DFT results

At the HSE06 level, triclinic ordered Hf0.875Ti0.125O2 (P-1) shows a calculated band-gap energy of 4.67 eV.

According to HSE06, orthorhombic Cr2SnTeO8 (Cmmm) has a largest atomic magnetic moment of 2.43 μ_B, a magnetic polarization J of 0.00 T and an energy gain of the FM state over the most stable alternative spin configuration of -6 meV per magnetic atom.

At the r2SCAN+rVV10 level, Y4SiS3 (I4/mmm) shows a crystallographic density D_x of 4.53 g cm⁻³, a formation energy with respect to competing phases of -9 meV atom⁻¹, a cohesive energy (E_coh) of 5.96 eV per atom and a Fermi-level density of states of 0.31 per eV per atom.

At the r2SCAN level, a (100)-oriented orthorhombic KBePO4 surface (Pna21) shows a VBM depth below vacuum of 5.97 eV.

At the r2SCAN+rVV10 level, orthorhombic ordered HgSe0.25S0.75 (Pmn21) shows an atomic volume of 26.4 A^3/atom.

At the r2SCAN level, LaCu3 (R-3m) shows an atomic volume of 16.9 A^3/atom.

At the r2SCANh level, orthorhombic YSc15Mo8O48 (Fmm2) shows an atomic volume of 11.7 A^3/atom.

According to the study of a defect in HSE06 (with r2SCAN's lattice and size correction), Sb on Hf's site in SrHfGeO5 (C2/c) has a donor level below the CBM (HSE06) of 1.36 eV, a HSE06 defect acceptor level above the VBM of 4.15 eV and a HSE06-calculated depth ΔE of the deepest defect level from the closer of E_c and E_v of 1.36 eV.